First-principles data

HI adsorbed on the Si-terminated NbSi$_2$(10-12) surface precovered with 9.8 Si atoms/nm², surface cell area 1.53 nm² / rev-vdW-DF2 (remark: this method missed its lab check on clean surfaces; an adsorbed state may be short-lived) / ΔE$_{ads}$ (negative for stable adsorption): -0.33 eV
hydroxyl-terminated hexagonal La$_2$O$_3$(0001) with a surface OH density of 10.0 nm⁻², surface O atom (bonded to 2 H and 2 La; donating 2 H bonds to O; 0.3 Å above the adsorbate-free surface's top heavy atom) beside intact adsorbed hexafluoroacetylacetone (enol), surface coverage 0.83 nm⁻² / r2SCAN on r2SCAN+rVV10 geometries (remark: one of several forms of this termination; the surface is metastable, as it has a lower form; a bond of the surface opens; a little less sure, as it converged slowly) / Bader charge on O in the core-hole state, including the charge of the hole: -0.88 e
monoclinic gallium sesquioxide, substitutional Pd impurity at the Ga site, gallium site having 6 oxygen neighbours, mean distance 2.00 Å, excess of spin-up over spin-down worth 1 μB at charge 0 and 2 μB at charge -1 / DD-r2SCAN (remark: the host also self-traps holes; such barriers missed their lab check, and real ones can be far lower) / Marcus barrier height for hole trapping at the defect with charge -1: 0.87 eV
Ti5Si3 [P63/mcm], Os migration by the vacancy mechanism, on Ti's site, paired with a vacancy of Ti / PBEsol on r2SCAN geometries (remark: not checked against measurements; activation energies built on it missed their lab check) / migration barrier E$_m$ (∥ [001]): 3.26 eV / upper bound on the migration barrier for three-dimensional diffusion: 3.86 eV / energy of the highest solute–vacancy exchange transition state above the lowest-energy solute–vacancy pair: 3.26 eV